DFT results

crystal	system	theory	remark	isotropic ⁶⁷Zn hyperfine coupling [MHz]	principal ⁶⁷Zn hyperfine value (smallest in size) [MHz]	principal ⁶⁷Zn hyperfine value (middle in size) [MHz]	principal ⁶⁷Zn hyperfine value (largest in size) [MHz]
amorphous Ga-Zn oxide (Ga:Zn = 1:5)	Zn atom (neighbours O at 1.95, 1.99 and 2.01 Å; H at 1.74 Å; nearest metal Zn at 2.89 Å; 1.74 Å from the defect) at an O vacancy holding one H (charge 0; as H on metal; the missing O was bonded to 1 Ga and 2 Zn; nearest metals Ga at 1.6 Å, Zn at 1.9 Å, Zn at 1.9 Å, Zn at 2.9 Å and Ga at 3.2 Å)	HSE06 on r²SCAN geometries	not checked against measurements; a learned potential made the glass; it may ionize in a larger cell; the isotropic part lacks core polarization; this form is never the stable one in HSE06	-18.1	-13.3	-19.2	-22.0